GaAlAsN in #25 by PBE (remark: doubtful: it includes the strain energy of another functional's geometry) -> energy of mixing from Ga2AsN and Al2AsN in the P-4m2 structure -6.310 meV/atom